formula & symmetry & method & energy offset between the first and second valence bands [eV] \\
\hline
MgI2·2H2O & C2/m & r²SCAN+rVV10 & 0.07 \\